First-principles data

Ba2RhSbN [P4/mmm] | r2SCAN+rVV10 | real dielectric function ε$_{1}$(633 nm) 2.0 | dielectric loss factor ε″ at 633 nm wavelength 4.4
thallium silver protactinium selenide (Tl$_{3}$Ag$_{2}$PaSe$_{6}$) [No. 12] | r2SCAN+rVV10 | real dielectric function ε$_{1}$(633 nm) 7.3 | dielectric loss factor ε″ at 633 nm wavelength 9.8